Simulation summary

[r2SCAN+rVV10] bare (001) face of TiSi2 in the C54 structure (Strukturbericht notation), reaction BuPO3H2 → C4H10O3P* + H* (by C-H scission; BuPO3H2 = butylphosphonic acid), 1.57 nm² supercell (remark: not checked against measurements; other bonds change too; the slab has a lower form): ΔE, separated reactants → adsorbed products = -1.43 eV
[optB88-vdW//rev-vdW-DF2] *CCHCHCHCCC → *CCCHCHCCC + *H over Mo(110) (remark: not checked against measurements): energy of reaction with all species adsorbed separately = -0.48 eV